α-cobalt [No. 194], under biaxial strain of +2.4% in the (0001) plane, other dimensions fixed; PBEsol; mean distance to the nearest neighbour 2.455 Å; shortest distance from Co to its first shell of neighbours 2.455 Å; longest distance from Co to its first shell of neighbours 2.513 Å
trigonal AlCoW [No. 151]; BLYP; volume 14.1 Å³ per atom
GeSi3C3Sn [C2], +1.5% biaxial strain in the (001) plane; PBEsol0; calculated band gap 1.56 eV
orthorhombic ordered Sc<sub>0.5</sub>In<sub>0.5</sub>N [No. 33]; WC; mean electron mass 0.52 electron masses
Cd4Se3Te [P3m1], +3% uniaxial strain along [0001]; PET-OMat-S+D3(BJ) (machine-learned potential); volume 30.5 Å³ per atom
NiCuAl2 [P4/mmm], +1% uniaxial strain along [001]; PBEsol; volume 12.3 Å³ per atom
orthorhombic CoLuSi<sub>3</sub> [No. 65]; PBE; energy of formation -0.64 eV per atom
orthorhombic V<sub>3</sub>NbO<sub>8</sub> [No. 65]; HSE03; net moment 0.33 μB per atom